Simulation summary

Crystal & Symmetry & System & Method & Remark & Distance from the O atom to its nearest neighbour, Al (charge +1) [Å] & Displacement of the O atom from the lattice site (charge +1) [Å] & Distance from the O atom to its nearest neighbour, Al (charge -1) [Å] & Displacement of the O atom from the lattice site (charge -1) [Å] \\
\hline
Al7BN8 & Cm & O on N's site, an ordered alloy, on the 2a site with 1 B + 3 Al neighbours at a mean 1.83 Å & DD-RSH-CAM & this charge state isn't settled & 1.81 & 0.53 & 1.80 & 0.53 \\